Computed values

Within rev-vdW-DF2//r2SCAN+rVV10, bis(ethylcyclopentadienyl)ruthenium adsorbed on a full inhibitor layer of (dimethylamino)trimethylsilane (bound by SiMe3(NMe2) + H* → SiC3H9* + C2H7N; 3.1 per nm²), less one molecule per cell, on hydroxylated monoclinic HfO2(-111), with 2.3 terminal OH and 2.3 bridging OH per nm² (1.31 nm² cell) (remark: not checked against measurements; the reference layer relaxed to a lower form) is found to have an energy change on adsorption of the intact molecule (negative if bound) of -0.43 eV.